| formula | symmetry | method | G_VRH [GPa] | modulus of elasticity (Hill average) [GPa] | elastic stiffness constant C11 [GPa] | elastic stiffness constant C12 [GPa] | elastic stiffness constant C13 [GPa] | elastic stiffness constant C33 [GPa] |
|---|---|---|---|---|---|---|---|---|
| AsNi2GaO6 | R3 | MACE-MPA-0 (machine-learned potential) | 79.77 | 211.1 | 346.4 | 161.1 | 123.3 | 294.0 |